Calculated properties

SOGGA11 predicts that ZrIr2SiGe [I4mm] (-1.5% uniaxial strain along [001]) has a density of states within about 0.4 eV of the Fermi energy of 0.378 states/eV per atom, a strain energy E_s of 3.137 meV per atom and a longitudinal stress in uniaxial tension (+) or compression (−) of -3.928 GPa.

BEEF-vdW predicts that Mo1 Nb2 P5 Ta2 [P-6m2] ([11-20] axis strained uniaxially by -1.5%) has a density of states within about 0.4 eV of the Fermi energy of 0.311 states/eV per atom.

HSE06 gives Zr5Se6Te4 [P-3m1] a density of states within about 0.4 eV of the Fermi energy of 0.178 states/eV per atom.

optB86b-vdW gives Al2 B5 Ga1 N8 [P3m1] a density of states within about 0.4 eV of the Fermi energy of 0.089 states/eV per atom.

PBEsol gives F6 In1 Ni1 [R-3] (ferromagnetic (10-11) sheets with alternating magnetization) a density of states within about 0.4 eV of the Fermi energy of 0.350 states/eV per atom, a highest spin moment of any atom of 0.793 Bohr magnetons and a ΔE relative to the ferromagnetic (FM) start of 22.00 meV per Ni atom.

r2SCAN predicts that Au1 Ga12 Pt1 Sr2 [I4/mmm] (under biaxial strain of +3% in the (100) plane) has a density of states within about 0.4 eV of the Fermi energy of 0.281 states/eV per atom, a strain energy E_s of 12.34 meV per atom and a mean in-plane stress σ_∥ (positive = tensile) of 3.276 GPa.

r2SCAN predicts that Ti3Au3Zn3Al2Ga [P-1] (P-1 order with 67% unlike pairs) has a density of states within about 0.4 eV of the Fermi energy of 0.549 states/eV per atom.

PBEsol gives Au4 Ce1 Ga1 Zn1 [I-4m2] a density of states within about 0.4 eV of the Fermi energy of 1.588 states/eV per atom, a spin polarization near E_F of 36.57 % and a highest spin moment of any atom of 0.424 Bohr magnetons.